Calculated properties

Within r²SCAN, MgZrBi in P4/nmm, tetragonal is found to have a mass density of 7.50 g/cm^3, an energy relative to competing phases of 230 meV atom⁻¹, an E_coh of 3.44 eV per atom and a DOS at the Fermi level of 0.56 per eV per atom.
Measurements on HfO2 (phase not stated) find an electronic permittivity of 4 (from refractive index squared). Within HSE06, on the structure from r2SCAN, monoclinic HfO2 in P21/c, monoclinic is found to have an electronic contribution to the relative permittivity at the HSE06 level of 4.27.
MnZrO3 in R-3, rhombohedral was studied in r2SCAN with the gap of HSE06, with independent particles, where its extinction coefficient k of the film at 248 nm equals 0.37 and its real part of the film's complex refractive index at 248 nm equals 2.43.
Cu2Ga2Te3S in C2 was studied in r2SCAN+rVV10, where its bulk elastic modulus equals 64 GPa.